First-principles data

thortveitite-type Sc2Ge2O7 [C2/m], Cr substituting for Ge, 1 in 6; HSE06 hybrid DFT; a-axis length: 6.493 Å; lattice parameter b: 8.744 Å; lattice constant c: 4.935 Å; mean distance between the dopant and its 4 nearest neighbours: 1.773 Å; relative variation of the volume per atom: -0.153 %
monoclinic NaMn₃O₆ [C2/m], (010) face, 4.2 Å slab; GGA-PBEsol; calculated E_g: 0.2 eV
orthorhombic La₃AuAg₃ [Imm2]; r2SCAN+SOC (remark: doubtful: it includes the strain energy of another functional's geometry); formation enthalpy: -0.4 eV atom⁻¹
silicon(IV) sulfide (SiS₂), (010) surface slab, around 12 angstroms thick, outermost sulfur swapped out for oxygen; HSE06 hybrid DFT; E_vac − E_CBM: 3.5 eV
rhombohedral AlBAs₂ [R3m], (112̄0) face, 9.2 Å slab; DFT-LDA (remark: doubtful: it includes the strain energy of another functional's geometry); E_surf: 0.7 J m⁻²
Hf6AuAs2 [P-62m]; GGA-PBEsol; lowest optical phonon frequency at Γ (imaginary shown as negative): 76.31 cm^-1
cubic Ba₂MgSO₆ [Fm3̄m], (110) face, 11.0 Å slab; GGA-PBEsol; ionisation energy: 5.0 eV
tetragonal Rh₄ZnGe₂ [P4/mmm], Cd_Zn defect, substituted fraction x = 1/4; GGA-PBEsol; energy of substitution: 1.5 eV
tetragonal aluminium (Al) [I4/mmm], (110) face, 16.0 Å slab; GGA-PBEsol; geometric slab thickness excluding atomic radii: 14.07 Å
monoclinic indium orthotantalate (InTaO₄) [C2/m], (001) face, 6.6 Å slab; GGA-PBEsol; ionisation energy: 8.0 eV
brannerite (UTi₂O₆); EV93; magnetization M: 0.2 μB/atom
triclinic ZnCd₃Ga₂N₂O₄ [P1]; r2SCAN meta-GGA; volume: 14 Å³ per atom
B8 baria, Lu_Ba defect, substituted fraction x = 1/18; AM05 (remark: doubtful: it includes the strain energy of another functional's geometry); energy of substitution: -0.4 eV
ZrICl [C2/m]; optB86b-vdW; calculated E_g: 0.5 eV
Zr4Nb2C3N3 [C2/m], W substituting for Zr, 1 in 12; r2SCAN meta-GGA; a-axis length: 5.619 Å; lattice parameter b: 9.654 Å; lattice constant c: 5.597 Å; mean distance between the dopant and its 6 nearest neighbours: 2.252 Å; relative variation of the volume per atom: -1.072 %
monoclinic SrMg₅Sn₂O [Cm]; HSE06 hybrid DFT; calculated E_g: 0.0 eV
InGaSe2 [P3m1], sheet, 1 layer; rev-vdW-DF2 (remark: doubtful); ionisation energy: 6.0 eV
trigonal SrInGeH [P3m1], neutral Va_In defect, 36-atom simulation cell, with respect to the elemental phases; GGA-PBEsol (remark: doubtful); energy of formation: 2.1 eV
cubic rhodium(IV) oxide (RhO₂) [Pa3̄]; PBEsol+DMFT; calculated E_g: 0.0 eV
D019 La₃Al, (0001) face, 5.4 Å slab; r2SCAN meta-GGA; E_surf: 0.8 J m⁻²
hexagonal Cu₃Sn [P6₃/mmc], (0001) face, 8.5 Å slab; GGA-PBEsol; average DOS within approximately ±0.2 eV of the Fermi level: 0.282 states/eV per atom
triclinic Pt₅S₄Se₃Te₃ [P1]; r2SCAN+D3(BJ); average DOS within approximately ±0.4 eV of the Fermi level: 0.227 states/eV per atom
DyTaO4 [P2/c], (010) surface, 10.9 Å film; GGA-PBEsol (remark: not the ground state); magnetization M: 0.8 μB/atom
tetragonal PdPb₂ [I4/mcm], (100) face, 6.9 Å slab; HSE06 hybrid DFT; average DOS within approximately ±0.2 eV of the Fermi level: 0.296 states/eV per atom